Calculated properties

At the optB86b-vdW level, a two-layer MoSSe stack with atomic planes Se, Mo, S, S, Mo, Se from bottom to top, in AbA AbA stacking (at -4% biaxial strain, sites lettered from the bottom, anions in capitals) (remark: not checked against measurements; sensitive to the choice of valence shells) shows a stacking energy relative to AbA BcB of 64.68 meV per unit cell and a spacing of the atomic planes bounding the van der Waals gap of 3.633 Å.